Simulation summary

At the transition-state theory on ωB97M-V//r2SCAN+rVV10 level, the reaction [C7H5O2]* + Ru(tmm)(CO)3 → [C7H5O2]Ru(tmm)(CO)2* + CO (Ru(tmm)(CO)3 = tricarbonyl(trimethylenemethane)ruthenium) at a full inhibitor layer of benzoic acid (bound by PhCOOH + OH* → C7H5O2* + H2O; 0.7 per nm²) on methylated a-SiO2 slab modeling SiOCH, bearing 2.8 Si-CH3 groups and 1.4 OH groups per nm² (1.45 nm² cell, gas at 10 Pa) (remark: not checked against measurements; an unconfirmed saddle; one patch of a glass that a learned potential made; the slab may have a lower form; with estimated vibrations) shows a log10 of net reaction events per site per second at 150 °C, disregarding competing reactions of -15.0, a log10 of net reaction events per site per second at 250 °C, disregarding competing reactions of -12.3 and a log10 of net reaction events per site per second at 350 °C, disregarding competing reactions of -10.4. At the r2SCAN+rVV10 level, rock salt Zn0.67Mg0.33O with uncompensated vacancies on 6.25% of the O sites (stress-free, one quasi-random Zn32Mg16O45 cell) (remark: this method missed its lab check) shows a ΔE relative to wurtzite of 53.2 meV per formula unit. At the r2SCAN ΔSCF level, silver substituting for indium in c-In2O3 (charge 0, on the In site with 6 O at 2.13 to 2.23 Å, atom: O with 1 Ag at 2.00 Å and 3 In at 2.22 to 2.25 Å, 2.0 Å from the defect) (remark: such values missed their lab check) shows an O 1s binding energy shift with respect to the pristine bulk of 0.22 eV, an O 1s initial-state CLS vs. defect-free bulk of 0.76 eV and a screening contribution to the O 1s binding-energy shift with respect to the pristine crystal of -0.54 eV. At the RPBE ΔSCF on r2SCAN+rVV10 geometries level, a C atom (bonded to H, 2 C and Pt; one of 2 alike) of intact adsorbed Pt(MeCp)Me3 on clean Ru(0001) surface (coverage 0.99 per nm²) (remark: not checked against measurements; partly dissociated, with a bond stretched by over 18%; at best metastable, as a reacted form is lower) shows a core-level C 1s binding-energy shift (relative to C bonded to H, 2 C and Pt in gaseous Pt(MeCp)Me3, 1.41, 1.43 and 2.33 Å from its heavy neighbours, after adding the adsorbate-free surface's work function) of -1.03 eV. According to r2SCAN+rVV10//rev-vdW-DF2, *Mo(OH) → *Mo + *OH on Mo(110) (remark: the same calculation in rev-vdW-DF2 missed its lab check) has an intrinsic activation energy of the surface step, from the adsorbed reactant of 0.25 eV. According to LAK on r2SCAN geometries, an O atom (bonded to 1 In, 1 Ga and 1 Zn; to 1 In, 1 Ga and 2 Zn without the defect; 3.64 Å from the defect) at interstitial H (charge -1; as a hydroxyl; nearest metals Ga at 2.6 Å, Zn at 2.6 Å, Zn at 2.7 Å, In at 3.0 Å and Ga at 3.2 Å) in non-crystalline InGaZnO4 (remark: such values missed their lab check; a learned potential made the glass; it may ionize in a larger cell; metals trap two of the electrons, and in HSE06 such forms are almost never as stable as charge +1; includes a lasting rearrangement of the glass) has an oxygen-17 quadrupolar coupling C_Q of 4.50 MHz. According to PBE0-D3(BJ), the gas-phase reaction W(C6H6)2 → W(C6H6) + C6H6 (remark: not checked against measurements; a ground state's spin is unsure) has a bond dissociation enthalpy, ΔH_298 of 387.9 kJ/mol and a reaction entropy at 298 K and 1 bar of 195 J/(mol K). At the PBE0-D3(BJ)/SMD//B3LYP-D4 level, the aqueous cleavage of the Si-C bond of SiF3-CH3 (a cluster model of a low-k organosilicate) by HF (no further explicit waters, etchant at 1 mol/L, direct path with no adduct) (remark: this method missed its lab check) shows a ΔG of the reactant complex vs. separated reactants (25 °C) of 20.2 kJ/mol, a Gibbs energy of the transition state relative to the separated reactants (Si-F forms, Si-C breaks and H transfer, 25 °C) of 163.3 kJ/mol and a G(product complex) − G(separated reactants) at 25 °C of -65.6 kJ/mol. At the HSE06-D3(BJ)//r2SCAN+rVV10 level, the reaction Al* + 3 F* + 2 Hacac(g) → Al vacancy + AlF(acac)2(g) + 2 HF(g) at a top Al atom (originally bonded to 4 F and 2 O) on amorphous AlOF (in a rebuilt form of the surface, 1.39 nm² cell) (remark: r2SCAN+rVV10 missed its lab check on which materials etch; one site of one small amorphous model) shows an overall ΔE per removed atom of 4.18 eV. At the B2GP-PLYP-D3(BJ)//ωB97X-D3(BJ) level, gaseous ZrH2F (name: fluorodihydridozirconium) (remark: not checked against measurements) shows a vertical ionization potential of 7.86 eV and an adiabatic IE of 7.54 eV. At the r2SCAN level, an O atom (bonded to 2 Ga and 1 Zn; 3.20 Å from the defect) at interstitial H (charge -1; as a hydroxyl; nearest metals Ga at 2.5 Å, Ga at 2.6 Å, Ga at 2.6 Å, Ga at 2.7 Å and Ga at 2.8 Å) in gallium zinc oxide (amorphous, 5 Ga per 1 Zn) (remark: not checked against measurements; a learned potential made the glass; metals trap two of the electrons, and in HSE06 such forms are almost never as stable as charge +1; without the cell's charged background, about 0.2 eV higher per unit of positive charge; with the core hole its sign may differ) shows an O 1s BE shift (initial state only) vs. mean O BE of the defect-free film of 0.12 eV and a defect-induced initial-state shift in the O 1s binding energy of the same atom of 0.17 eV. According to PBEsol, layered hexagonal AlN alloyed with Dy (8.33% of the cation sublattice), flat layers imposed (stress-free, one quasi-random Al44Dy4N48 cell) (remark: the same calculation in HSE06 missed its lab check; 4f levels left out) has a calculated energy band gap (counting any defect levels) of 2.8 eV.